crystal, symmetry, system, method, volume [Å³ per atom]
S5 V2, I4/mmm, under 1.5 GPa, DFT-PBE, 28